NbMoW2 (P4/mmm) by LDA → electronic density of states near the Fermi level (within about 0.4 eV) 0.452 states/eV per atom
AsB₂Bi₃Ga₂ (No. 5) by vdW-DF3-opt2 → electronic density of states near the Fermi level (within about 0.4 eV) 0.073 states/eV per atom, mixing enthalpy with respect to I4̄2m Ga₄AsBi₃ and I4̄2m B₄AsBi₃ 56.98 meV atom⁻¹
HfHgLaP₃ (No. 11) by r2SCAN-L → electronic density of states near the Fermi level (within about 0.4 eV) 0.192 states/eV per atom
Bi₄Ga₅InNP (No. 25) by LDA → electronic density of states near the Fermi level (within about 0.4 eV) 0.133 states/eV per atom